First-principles data

| compound | symmetry | system | method | result |
|---|---|---|---|---|
| NaLiAuIn | F-43m | - | r²SCAN | least plasma energy over polarisations 6.74 eV; share of sunlight that a flat surface absorbs 25 %; plasmonic quality −ε1/ε2 at 633 nm 3.12; reflectance at 633 nm 85 %; transmittance of daylight through a film 10 nm thick 65 % |
| Na8PdBi7Sb2 | Pmma | wavelength: 633, thickness: 10 | r²SCAN+rVV10 | least plasma energy over polarisations 1.31 eV; ratio of the second-greatest to the greatest of the three principal plasma energies 0.86; width of the clear window above the lowest plasmon 0.00 eV; reflectance at 633 nm 59 %; plasmonic quality −ε1/ε2 at 633 nm 0.95; lightness L* 83 |
| ScMgH4 | P4/mmm | - | r²SCAN+rVV10 | least plasma energy over polarisations 3.70 eV; share of sunlight that a flat surface absorbs 54 %; plasmonic quality −ε1/ε2 at 633 nm 0.38; reflectance at 633 nm 40 % |
| MgPdSn | F-43m | - | r²SCAN | least plasma energy over polarisations 7.57 eV; share of sunlight that a flat surface absorbs 20 %; plasmonic quality −ε1/ε2 at 633 nm 4.43; reflectance at 633 nm 89 %; transmittance of daylight through a film 10 nm thick 68 % |